{"formula": "gaseous HfCl4(NCMe)", "case": "name: (acetonitrile)tetrachlorohafnium", "xc": "PBE0-D3(BJ)//ωB97X-D3(BJ)", "remark": "not checked against measurements; the ion may have a lower form", "adiabatic electron affinity (AEA) for forming the rearranged anion [eV]": 1.39}
{"formula": "gaseous Mo(PMe3)", "case": "name: (trimethylphosphine)molybdenum", "xc": "CCSD(T)//ωB97X-D3(BJ)", "remark": "not checked against measurements; a ground state's spin is unsure", "EA_ad (anion is a loosely bound fragment complex) [eV]": 0.47}
{"formula": "gaseous Hf(NMe2)3(SMe)", "case": "name: tris(dimethylamido)(methanethiolato)hafnium", "xc": "ωB97M-V//ωB97X-D3(BJ)", "remark": "not checked against measurements; the ion is at best metastable", "AEA [eV]": -0.39, "vertical detachment energy (VDE) of the anion [eV]": 0.33}
{"formula": "gaseous As(NEt2)(OH)", "case": "name: (diethylamido)(hydroxo)arsenic", "xc": "ωB97M-V//ωB97X-D3(BJ)", "remark": "not checked against measurements", "AEA [eV]": 0.90}
{"formula": "gaseous TiCl3(NMe2)", "case": "name: trichloro(dimethylamido)titanium", "xc": "ωB97M-V//ωB97X-D3(BJ)", "remark": "not checked against measurements; unsure, as CCSD(T) disagrees", "AEA [eV]": 2.34, "vertical detachment energy (VDE) of the anion [eV]": 2.76}
{"formula": "gaseous ScCl3(NCMe)", "case": "name: (acetonitrile)trichloroscandium", "xc": "PBE0-D3(BJ)//ωB97X-D3(BJ)", "remark": "not checked against measurements", "adiabatic electron affinity (AEA) for forming the rearranged anion [eV]": 1.55, "anion VDE (rearranged anion structure) [eV]": 3.43}
{"formula": "gaseous Cr(CO)5", "case": "name: pentacarbonylchromium", "xc": "B2GP-PLYP-D3(BJ)//ωB97X-D3(BJ)", "remark": "this method's mean absolute error is over its lab check's limit; spin-contaminated", "AEA [eV]": 1.79}
{"formula": "gaseous Pt(C2Me2)(CO)2", "case": "name: (2-butyne)dicarbonylplatinum", "xc": "ωB97M-V//ωB97X-D3(BJ)", "remark": "not checked against measurements; more diffuse functions might bind the anion more; the ion is at best metastable", "AEA [eV]": -0.02, "vertical detachment energy (VDE) of the anion [eV]": 0.06}
{"formula": "gaseous Co(CO)4", "case": "name: tetracarbonylcobalt", "xc": "B2GP-PLYP-D3(BJ)//ωB97X-D3(BJ)", "remark": "not checked against measurements; the double hybrid and the other functionals disagree; spin-contaminated; this method's vertical and adiabatic electronic energies are in an impossible order, so at least one is poor", "AEA [eV]": 6.33, "vertical detachment energy (VDE) of the anion [eV]": 6.25}
{"formula": "gaseous Pt(dmap)", "case": "name: (1-dimethylamino-2-propoxo)platinum", "xc": "ωB97M-V//ωB97X-D3(BJ)", "remark": "not checked against measurements", "adiabatic electron affinity (AEA) for forming the rearranged anion [eV]": 1.18}
{"formula": "gaseous HfH4", "case": "name: hafnium tetrahydride", "xc": "PBE0-D3(BJ)//ωB97X-D3(BJ)", "AEA [eV]": 0.51}
{"formula": "gaseous SnMe3(NMe2)", "case": "name: (dimethylamido)trimethyltin", "xc": "CCSD(T)//ωB97X-D3(BJ)", "remark": "not checked against measurements; the ion is at best metastable", "AEA [eV]": -0.43, "vertical detachment energy (VDE) of the anion [eV]": 0.92}
{"formula": "gaseous Mo(MeCp)(CO)2", "case": "name: dicarbonyl(methylcyclopentadienyl)molybdenum", "xc": "r2SCAN-D4//ωB97X-D3(BJ)", "AEA [eV]": 1.62}
{"formula": "gaseous WCp", "case": "name: (cyclopentadienyl)tungsten", "xc": "PBE0-D3(BJ)//ωB97X-D3(BJ)", "remark": "a ground state's spin is unsure; a structure keeps a stray imaginary mode", "AEA [eV]": 0.68}
{"formula": "gaseous Cr(CO)4(CNMe)", "case": "name: tetracarbonyl(methyl isocyanide)chromium", "xc": "PBE0-D3(BJ)//ωB97X-D3(BJ)", "remark": "not checked against measurements", "AEA [eV]": 1.68, "vertical detachment energy (VDE) of the anion [eV]": 2.21}
{"formula": "gaseous W(CO)5(PH3)", "case": "name: pentacarbonyl(phosphine)tungsten", "xc": "PBE0-D3(BJ)//ωB97X-D3(BJ)", "remark": "not checked against measurements", "EA_ad (anion is a loosely bound fragment complex) [eV]": 0.69, "vertical detachment energy (VDE) of the anion as a loosely bound fragment complex [eV]": 2.30}
{"formula": "gaseous As(SMe)2", "case": "name: bis(methanethiolato)arsenic", "xc": "ωB97M-V//ωB97X-D3(BJ)", "remark": "not checked against measurements", "AEA [eV]": 1.76}
{"formula": "gaseous W(C2H4)(CO)5", "case": "name: pentacarbonyl(ethylene)tungsten", "xc": "B2GP-PLYP-D3(BJ)//ωB97X-D3(BJ)", "remark": "not checked against measurements", "EA_ad (anion is a loosely bound fragment complex) [eV]": 0.71, "vertical detachment energy (VDE) of the anion as a loosely bound fragment complex [eV]": 2.11}
{"formula": "gaseous BMe2Ph", "case": "name: dimethyl(phenyl)borane", "xc": "r2SCAN-D4//ωB97X-D3(BJ)", "remark": "not checked against measurements; more diffuse functions might bind the anion more", "AEA [eV]": 0.25, "vertical detachment energy (VDE) of the anion [eV]": 0.37}
{"formula": "gaseous Hf(OMe)2(OSiMe3)", "case": "name: dimethoxo(trimethylsiloxo)hafnium", "xc": "ωB97M-V//ωB97X-D3(BJ)", "remark": "not checked against measurements", "AEA [eV]": 0.46}
{"formula": "gaseous Y(OAc)3", "case": "name: tris(acetato)yttrium", "xc": "ωB97M-V//ωB97X-D3(BJ)", "remark": "not checked against measurements; the ion is at best metastable", "AEA [eV]": -0.34, "vertical detachment energy (VDE) of the anion [eV]": 0.44}
{"formula": "gaseous Zr(tBu)(OMe)3", "case": "name: (tert-butyl)trimethoxozirconium", "xc": "B2GP-PLYP-D3(BJ)//ωB97X-D3(BJ)", "remark": "not checked against measurements; the ion is at best metastable", "AEA [eV]": -0.45, "vertical detachment energy (VDE) of the anion [eV]": 0.57}
{"formula": "gaseous Y(NH2)(NMe2)", "case": "name: amido(dimethylamido)yttrium", "xc": "ωB97M-V//ωB97X-D3(BJ)", "remark": "not checked against measurements", "AEA [eV]": 0.75}
{"formula": "gaseous GeH(OMe)3", "case": "name: trimethoxygermane", "xc": "CCSD(T)//ωB97X-D3(BJ)", "remark": "not checked against measurements; the ion is at best metastable", "AEA [eV]": -0.38, "vertical detachment energy (VDE) of the anion [eV]": 1.79}
{"formula": "gaseous CoCp(C4H6)", "case": "name: (butadiene)(cyclopentadienyl)cobalt", "xc": "PBE0-D3(BJ)//ωB97X-D3(BJ)", "remark": "not checked against measurements; the double hybrid and the other functionals disagree; a ground state's spin is unsure", "adiabatic electron affinity (AEA) for forming the rearranged anion [eV]": 0.27}